First-principles data

Task: estimate the HSE06@PBE result for α-RuP4.
Answer: calculated energy gap 1.35 eV
Measurements on it find a band gap of 0.38 eV (r, CdP4 type, powder, 300 to 500 K, thermal gap, twice the resistivity activation energy, resistivity vs temperature).

Task: estimate the GW (G₀W₀@PBE) result for SrPbS2 (R-3m).
Answer: calculated energy gap 2.49 eV

Q: What does hybrid DFT (HSE06) give for Cd5SSe3Te (R3m) (+2.4% uniaxial strain along [11-20])?
A: The calculated energy gap is 0.74 eV.

Task: estimate the DFT (r2SCAN) result for BaSrGe4P4 (P2/m).
Answer: calculated energy gap 0.00 eV

Task: estimate the hybrid DFT (HSE06) result for La2Rh2Ag (P2/m) (+1.2% biaxial strain in the (001) plane).
Answer: calculated energy gap 0.00 eV

Q: What does DD-RSH-CAM give for RbLi7O4 (P-43m)?
A: The calculated energy gap is 6.69 eV.

Task: estimate the DFT (r2SCAN) result for Rh4Cu (I4/m).
Answer: calculated energy gap 0.00 eV

Q: What does PBEsol+DMFT give for TiZr2 (I4/mmm)?
A: The calculated energy gap is 0.00 eV.

Task: estimate the rev-vdW-DF2 result for Mo4Pt (R-3m).
Answer: calculated energy gap 0.00 eV

Q: What does hybrid DFT (HSE06) give for AgHg2InTe3Se (Cm)?
A: The calculated energy gap is 0.42 eV.

Q: What does hybrid DFT (HSE06) give for YAg5 (F-43m)?
A: The calculated energy gap is 0.00 eV.

Q: What does DFT (PBEsol) give for AlInNb2O8 (P2)?
A: The calculated energy gap is 3.22 eV.